Ni2GeSi in Pmn21, no. 31 ((001) plane strained biaxially by +1%) was studied in DFT-PBEsol, where its maximum distance from Si to its first-shell neighbors equals 2.404 Å and its strain component in the direction normal to (001) equals -0.999 %.